HSE06 hybrid DFT gives Au(Ti) in tetragonal TiPbO3 in P4mm, no. 99 a distance from the Au atom to its nearest neighbour, O (charge +1) of 1.93 Å, a displacement of the Au atom from the lattice site (charge +1) of 0.39 Å, a distance from the Au atom to its nearest neighbour, O (charge 0) of 1.98 Å, a displacement of the Au atom from the lattice site (charge 0) of 0.24 Å, a distance from the Au atom to its nearest neighbour, O (charge -1) of 1.97 Å and a displacement of the Au atom from the lattice site (charge -1) of 0.26 Å.